DFT results

When SmPt2Zn3 (P6/mmm) is calculated with DFT-r2SCAN, the bulk modulus B$_0$ is 133 GPa. We ran DFT-r2SCAN on Al6 Co1 Ga2 (P$\bar{6}$2m, No. 189) and found that its ρ is 4.27 g/cm3, its energy above the lowest-energy combination of other phases is 55 meV/atom, its E$_{coh}$ is 3.67 eV/atom and its total DOS at the Fermi energy is 0.26 per eV per atom. When O5 Pd1 Se2 (C2/c, No. 15) is calculated with HSE06+D3, the calculated E$_g$ (direct) is 3.00 eV, the calculated E$_g$ (with SOC) is 2.98 eV, the ρ is 4.99 g/cm3 and the energy above the lowest-energy combination of other phases is -17 meV/atom. We ran DFT-r2SCAN on CuPdS2 (Pmna) and found that its volume is 18 Å³ per atom. We ran DFT-HSE06 on CsScW2O8 (P-3m1) and found that its total magnetic moment per atom is 0.0 μB per atom. When ZnGa (Cmcm) is calculated with revTPSS, the ρ is 7.18 g/cm3 and the total DOS at the Fermi energy is 0.28 per eV per atom. We ran DFT-r2SCAN on K2TeO3 (P-3) and found that its shear modulus of elasticity is 15 GPa and its Young's modulus is 38 GPa. We ran DFT-HSE06 on Gd3InO6 (Ia-3) and found that its calculated E$_g$ (direct) is 3.72 eV. When Cu1 In1 S5 Zn3 (P1, No. 1) is calculated with DFT-HSE06, the calculated E$_g$ (direct) is 2.22 eV and the calculated E$_g$ (with SOC) is 2.22 eV. We ran DFT-r2SCAN on Ta2Mn (I4/mmm) and found that its enthalpy of formation is -0.1 eV/atom. We ran DFT-r2SCAN on a neutral vacancy on the Mn sublattice in L10 MnPd (Mn-rich) and found that its E$_f$ is 1.5 eV. When Ba3 Ir2 Li1 O9 (P6$_3$/mmc, No. 194) is calculated with DFT-r2SCAN, the O$_2$ release energy is 3.39 eV per molecule and the mass of O$_2$ liberated in step 1 per unit mass of starting material is 5.1 %. We ran DFT-r2SCAN on Ru3 Ta1 (Pm$\bar{3}$m, No. 221) and found that its bulk modulus B$_0$ is 300 GPa. We ran r2SCAN+rVV10 on 1:2 ordered perovskite barium magnesium tantalate (01$\bar{1}$1) (remark: from the mean of two faces 2.5 eV apart) and found that its ionisation energy I at the semilocal level is 5.31 eV and its E$_{vac}$ − E$_{CBM}$ (semilocal DFT) is 1.43 eV. We ran DFT-r2SCAN on the (102) surface of RbCu4Se3 (P4/mmm) and found that its surface energy per unit area is 0.2 J m-2. We ran r2SCAN+rVV10 on O12 Te1 Y6 (R$\bar{3}$, No. 148) and found that its total magnetic moment per atom is 0.0 μB per atom. When B2 Co7 Sc3 (R$\bar{3}$m, No. 166) is calculated with DFT-r2SCAN, the volume is 12 Å³ per atom. When a neutral vacancy on the Zn sublattice in ordered Mg$_{0.5}$Zn$_{0.5}$S (Pna2$_1$, No. 33) is calculated with r2SCAN+rVV10, the change in net magnetic moment per vacancy is 0.00 μB. When the (001) surface of SrZrO3 (Pnma) is calculated with the study of adsorption in HSE06 (starting from r2SCAN's structures), the HSE06 adsorption energy of H is 0.85 eV. When Mg26 Se27 Si1 (Fm$\bar{3}$m, No. 225) is calculated with DFT-r2SCAN, the enthalpy of formation is -1.4 eV/atom. When Si incorporated on the P sublattice in Ga4 Hg1 P4 Se1 (R3m, No. 160) is calculated with a hydrogen-like model (on r2SCAN's band mass) (remark: a hydrogen-like estimate), the acceptor level above the VBM is 0.05 eV and the ionization energy of the deepest defect level, measured from the nearer band edge is 0.05 eV. We ran the study of a defect in DD-RSH-CAM (with r2SCAN's lattice and size correction) on an interstitial Ni atom in zinc blende gallium(III) nitride and found that its DD-RSH-CAM depth of the defect's deepest level from the nearer band edge is 1.23 eV. We ran DFT-r2SCAN on In3 Se4 Tl1 (I422, No. 97) and found that its shear modulus of elasticity is 14 GPa and its Young's modulus is 36 GPa. When orthorhombic perovskite TbGaO$_3$ (100) is calculated with r2SCAN+rVV10, the surface energy per unit area is 1.7 J m-2.